We ran PBE0-D3(BJ) on the gas-phase reaction BH2(OH) → BH(OH) + H and found that its B-H distance to the leaving ligand in the reactant is 1.201 Å, its total Wiberg-Mayer bond order to the leaving ligand is 0.97, its relaxed force constant of the bond that breaks is 362 N/m, its Bader charge on the leaving ligand in the reactant is -0.65 e and its electronic dissociation energy to unrelaxed fragments is 442 kJ/mol.